HSE06 ΔSCF on r2SCAN+rVV10 geometries predicts that a surface N atom (bonded to H and 2 Si, and to Al of the adsorbate; 1.0 Å below the adsorbate-free surface's top heavy atom) beside intact adsorbed AlEt3 on a-Si3N4 with 4.3 NH2/nm² and 4.3 NH/nm² (coverage 0.86 per nm²) (remark: its lab check passed, but had no case like this; one small patch, and a learned potential made the glass; the surface is metastable, as it has a lower form) has an EB(N 1s) (adsorbate-free surface E_vac = 0, calibrated to one experimental line) of 402.05 eV and a nitrogen 1s core-electron binding energy shift (ΔCEBE) from the same level in the substrate of 0.97 eV.
r2SCAN ΔSCF on r2SCAN+rVV10 geometries gives an N atom (in C9H24HfN3; bonded to 2 C and Hf; one of 3 alike) of the adsorbed product of the step O-H* + Hf(NEtMe)4 → O-Hf(NEtMe)3* + HNEtMe on α-cristobalite SiO2(101) slab with single (Q3) silanols at a coverage of 4.9 nm⁻² (coverage 0.61 per nm²) (remark: its lab check passed, but had no case like this; the product may have lower forms) an EB(N 1s) (adsorbate-free surface E_vac = 0, calibrated to one experimental line) of 402.93 eV.